Simulation summary

r²SCAN predicts that YSc3AlN5 (space group R3m) has a static ε_r of 45.4. MACE-MPA-0 (machine-learned potential) predicts that cubic CaMg (space group Pm3̄m) has a volume per atom of 31.2 A^3/atom. r²SCAN predicts that trigonal In₂AlP₂As (space group P3m1) has a volume per atom of 24.7 A^3/atom. PET-OMat-S (machine-learned potential) gives trigonal CdTiNSb (space group P3m1) (remark: without LO-TO splitting) a top zone-centre optical mode of 766 cm⁻¹. PBE+rVV10L predicts that PbSi2Ge3 (space group Cm) (+2.25% biaxial strain in the (100) plane) has an electronic density of states near the Fermi level (within about 0.4 eV) of 0.135 states/eV per atom. GGA-PBEsol gives CaIrO3-type Ga2O3 (space group Cmcm) (remark: without LO-TO splitting) a top zone-centre optical mode of 630 cm⁻¹. Measurements on Ga2O3 (β, C2/m) find a highest zone-centre phonon of 766.7 cm⁻¹ (298 K, Ag(10), highest Raman-active mode). SevenNet-l3i5 (machine-learned potential) predicts that trigonal GaAlNAs (space group P3m1) (-2% biaxial strain in the (0001) plane) has a strain energy of 4.150 meV per atom and an average of the two in-plane principal stresses (tension taken as positive) of -1.908 GPa. PET-OMat-S (machine-learned potential) predicts that W3Ru3P2 (space group Pm) has a B_0 of 236 GPa. PET-OMAD-S (machine-learned potential) gives orthorhombic Ag₃Pd₃AuSb (space group Pmmm) (remark: without LO-TO splitting) a top zone-centre optical mode of 185 cm⁻¹. GGA-PBE predicts that VTaO4 (space group Cmc21) (at 5 GPa) has a magnetic moment of 0.33 μB/atom. GGA-PBE predicts that cubic PdPt₃ (space group Pm3̄m) (+2.4% shear strain between [110] and [001]) has a mean nearest-neighbor separation of 2.775 Å, a shortest center-to-vertex distance in the Pt coordination polyhedron of 2.775 Å and a maximum first-shell Pt–neighbour separation r_max of 2.822 Å. GGA-PBE predicts that Bi4AsO4Br (space group C2/m) has a unit-cell parameter a of 12.93 Å, a lattice parameter b of 3.927 Å, a lattice parameter c of 8.148 Å, a ρ_calc of 8.725 g/cm^3, a mean nearest-neighbor separation of 2.437 Å and a conventional-cell β of 103.9 degrees. MACE-MPA-0 (machine-learned potential) predicts that trigonal ordered Mg₀.₂₅Zn₀.₇₅S₀.₇₅Te₀.₂₅ (space group P3m1) has a G_Hill of 21.55 GPa, a Young's modulus (Voigt–Reuss–Hill average) of 57.05 GPa, a C11 of 82.76 GPa, a C12 of 41.97 GPa, a C13 of 33.60 GPa and a C33 of 101.9 GPa. GGA-PBE predicts that orthorhombic ScTa (space group Pmmn) has a volume per atom of 20.6 A^3/atom. LAK gives trigonal InGaNSb (space group P3m1) (-3% biaxial strain in the (0001) plane) an electronic density of states near the Fermi level (within about 0.2 eV) of 0.218 states/eV per atom. GGA-PBEsol gives β-Sn (-2% biaxial strain in the (001) plane) an electronic density of states near the Fermi level (within about 0.2 eV) of 0.446 states/eV per atom, an average Fermi velocity of 12.98 10⁵ m/s, a strain energy of 9.167 meV per atom and an average of the two in-plane principal stresses (tension taken as positive) of -2.924 GPa.